monoclinic Al2PdNi (space group P2_1, No. 4) by DFT-PBEsol => cell volume per atom 13.2 Å^3/atom
Ag3Hg2In3Se8 (space group P-4) by PET-MAD-S 1.6 (machine-learned potential) => cell volume per atom 28.4 Å^3/atom
orthorhombic ordered CrTeBr0.5I0.5 (space group Pmm2, No. 25) by rVV10 => cell volume per atom 28.6 Å^3/atom
monoclinic Sn6Mg5Ca (space group C2/m, No. 12) by DFT-r2SCAN => cell volume per atom 24.2 Å^3/atom
rhombohedral Al2Y4La (space group R-3m, No. 166) by DFT-r2SCAN => cell volume per atom 28.5 Å^3/atom
orthorhombic ordered CaMgSi0.5Ge0.5 (space group Imma, No. 74) by DFT-HSE06 => cell volume per atom 23.6 Å^3/atom
monoclinic SnAg2Sc2S6 (space group C2/m, No. 12) by r2SCAN+rVV10 => cell volume per atom 20.6 Å^3/atom
monoclinic ordered NbRhAs0.25P0.75 (space group Pm, No. 6) by PET-MAD-S 1.6 (machine-learned potential) => cell volume per atom 14.6 Å^3/atom
Co6Zn2CdSi3 (space group Cmmm) by DFT (LDA) => cell volume per atom 11.0 Å^3/atom
L12 scandium trialuminide by DFT-PBEsol => cell volume per atom 16.8 Å^3/atom
trigonal Bi2Zn2Ba (space group P-3m1, No. 164) by PET-OMat-S (machine-learned potential) => cell volume per atom 32.5 Å^3/atom
tetragonal GaAg2SrSi (space group I4mm, No. 107) by SOGGA => cell volume per atom 20.1 Å^3/atom
CdZn3Se2Te2 (space group P3m1) by Stillinger-Weber (force field) => cell volume per atom 26.7 Å^3/atom
MnNiV2O7 (space group C2) by DFT-PBEsol (remark: not the ground state) => cell volume per atom 11.7 Å^3/atom
monoclinic diindium sulfide (In2S) (space group P2_1/m, No. 11) by DFT-HSE06 => cell volume per atom 24.9 Å^3/atom
monoclinic CrHfS2Te2 (space group P2/m, No. 10) by rev-vdW-DF2 => cell volume per atom 23.2 Å^3/atom
monoclinic ordered TiSe2.5S0.5 (space group Pm, No. 6) by GFN1-xTB (tight binding) => cell volume per atom 18.0 Å^3/atom
PtZn7Ag (space group Fmm2) by DFT-HSE06 => cell volume per atom 14.9 Å^3/atom
tetragonal BiCu2O4 (space group I4_1/a, No. 88) by DFT-PBEsol => cell volume per atom 11.5 Å^3/atom
monoclinic CdSbO2Cl (space group P2_1/m, No. 11) by MACE-MPA-0 (machine-learned potential) => cell volume per atom 18.6 Å^3/atom
monoclinic SnHgCu2Se3S (space group Cm, No. 8) by DFT-PBEsol => cell volume per atom 23.4 Å^3/atom
orthorhombic BiSb3Te6 (space group Imm2, No. 44) by DFT-PBEsol => cell volume per atom 31.1 Å^3/atom
tetragonal PtSrAs (space group I4_1md, No. 109) by PET-MAD-S 1.6 (machine-learned potential) => cell volume per atom 23.4 Å^3/atom
Fr4HgP2 (space group C2/m) by DFT-HSE06 => cell volume per atom 47.8 Å^3/atom
tetragonal InPt4 (space group I4/m, No. 87) by DFT-PBEsol => cell volume per atom 15.8 Å^3/atom
monoclinic Ni6PtPdMn4 (space group C2/m, No. 12) by MACE-MPA-0 (machine-learned potential) => cell volume per atom 12.8 Å^3/atom
monoclinic ordered Mg0.125Hg0.125Zn0.75Se0.125S0.125Te0.75 (space group Cm, No. 8) by DFT-PBEsol => cell volume per atom 27.4 Å^3/atom
monoclinic AuYSrS3 (space group P2_1/m, No. 11) by DFT-PBEsol => cell volume per atom 22.6 Å^3/atom
triclinic Zr3S2Te2Se2 (space group P1, No. 1) by r2SCAN+D3(BJ) => cell volume per atom 27.0 Å^3/atom
rhombohedral SiSb2Te4 (space group R-3m, No. 166) by rev-vdW-DF2 => cell volume per atom 30.4 Å^3/atom
CsCNSe (space group Pnma) by DFT-HSE06 => cell volume per atom 29.6 Å^3/atom
monoclinic GaAgP2S6 (space group C2, No. 5) by HSE06+D3 => cell volume per atom 20.9 Å^3/atom